DFT results

r2SCAN+rVV10 run on amorphous HfO2 with 6.7 OH per nm², carrying the product of O-H* + Ru(cymene)(chd) → O-Ru(cymene)(chd·H)*, H2 adsorbed, 1.19 nm² cell (remark: one patch of a glass that a learned potential made) finished: shortest adsorbate–surface H–O distance (H of the adsorbate, O of the surface) = 2.44 Å, q_Bader of the adsorbed molecule = -0.01 e
transition-state theory on rev-vdW-DF2//r2SCAN+rVV10 run on TiN(100) (clean surface), reaction LaCp3 → C15H14La* + H* (by C-H scission, on the surface's metal atoms; LaCp3 = tris(cyclopentadienyl)lanthanum) at a full inhibitor layer of aniline (bound by aniline → C6H6N* + ½ H2; 4.5 per nm²), surface cell area 1.78 nm², p = 10 Pa (remark: not checked against measurements; other bonds change too; with estimated vibrations) finished: common logarithm of the rate coefficient for the reverse process (per second) at 250 °C = 12.9, log10 of the reaction probability per surface collision at 250 °C = -27.6
transition-state theory on r2SCAN+rVV10 run on W(110) with a (2×1) overlayer of 0.5 ML O in threefold hollow sites, HfCl4 adsorbed on a full inhibitor layer of butanethiol (bound by BuSH → C4H9S* + ½ H2; 5.3 per nm²), surface cell area 1.70 nm², p = 10 Pa (remark: not checked against measurements; with estimated vibrations) finished: common logarithm of the fraction of sites occupied by the intact molecule at equilibrium at 250 °C, disregarding reactions = -9.5
transition-state theory on rev-vdW-DF2//r2SCAN+rVV10 run on bare Ru(0001), reaction Si(OH)(OtBu)3 → Si(OH)(OtBu)2* + OtBu* (Si(OH)(OtBu)3 = tris(tert-butoxy)(hydroxy)silane) at a full inhibitor layer of aniline (bound by aniline → C6H6N* + ½ H2; 1.9 per nm²), 1.57 nm² cell, gas at 10 Pa (remark: not checked against measurements; from a constrained structure, not a true saddle; the inhibitors move aside, over an unknown barrier; with estimated vibrations) finished: log10 of the rate constant from the adsorbed state in s⁻¹ at 250 °C = -24.3